At the PBEsol ΔSCF on r²SCAN+rVV10 geometries level, a Cr atom (in C5CrO5; bonded to 5 C, and to O of the surface) of the adsorbed product of the step Cr(CO)6 → Cr(CO)5* + CO on SiO2(101) (α-cristobalite, single SiOH: 4.9 nm⁻²) (coverage 0.61 per nm²) (remark: its lab check passed, but had no case like this; its calibration, in a metal, may not carry over; the product may have lower forms; less sure for a transition metal in a compound) shows a Cr 2p3/2 BE (vs. E_vac of the adsorbate-free surface, one-point calibration to experiment) of 580.55 eV.